DFT results

- potassium tetrachloromanganate(II) (K2MnCl4) (I4/mmm): r2SCAN+U formation energy from the elements -2.0 eV/atom
- Ba2SF2 (P-3m1): hybrid DFT (HSE06) formation energy from the elements -3.3 eV/atom
- FePt2Cu (P4/mmm): DFT (r2SCAN) formation energy from the elements -0.3 eV/atom
- PdScB (F-43m): DFT (r2SCAN) formation energy from the elements -0.3 eV/atom
- barium chloroiodide (BaICl) (P4/nmm): r2SCAN+rVV10 formation energy from the elements -2.6 eV/atom
- GaCd3Sb3 (P2_1/c): r2SCAN+rVV10 formation energy from the elements -0.1 eV/atom
- KCa2Cd2P3 (R-3m): r2SCAN+rVV10 formation energy from the elements -0.8 eV/atom
- Be2MgH6 (I4/mcm): DFT (r2SCAN) formation energy from the elements -0.1 eV/atom
- Co3ScSi2 (P6/mmm): DFT (PBE) formation energy from the elements -0.7 eV/atom
- U2Y5O12 (P1): r2SCAN+U formation energy from the elements -3.9 eV/atom
- PdRh (P-3m1): DFT (r2SCAN) formation energy from the elements 0.1 eV/atom
- OsCrCeO6 (P-31c): r2SCAN+U formation energy from the elements -2.4 eV/atom